First-principles data

Cl₅Fr₂NbS (I4mm, #107) was studied in r2SCAN+rVV10, where its V_zz(S) equals -6.86 ×10²¹ V/m², its quadrupole asymmetry parameter for sulfur equals 0.00, its magnitude of the S quadrupole coupling constant equals 11.5 MHz and its S NQR frequency ν_NQR (highest line) equals 5.75 MHz.

Within r2SCAN+rVV10, La5PSe4 (I4/mmm) (remark: metallic, and in good metals electrons carry most of the heat) is found to have a B/G ratio of 1.96, a longitudinal sound velocity v_L of 4.56 km s⁻¹, a v_t of 2.51 km s⁻¹, an average sound velocity of 2.80 km s⁻¹, a characteristic Debye temperature Θ of 274 K and a lower limit of lattice thermal conductivity of 0.58 W/(m K).

Within r2SCAN + SOC, FeSb₂Ti₅ (I4/mcm, #140) is found to have a spin-only magnetisation of 0.20 T.

Within r2SCAN+rVV10, Ba₂Bi₄In₂La (C2/m, #12) is found to have an unscreened Drude plasma energy of 2.23 eV, a lowest unscreened intraband plasma energy over electric-field directions of 1.34 eV, a lowest bulk plasmon energy of 10.73 eV, a total solar absorptance of an opaque surface of 57 %, a fraction of daylight transmitted by a 10-nm-thick film of 26 % and a width of the hyperbolic region of 0.00 eV.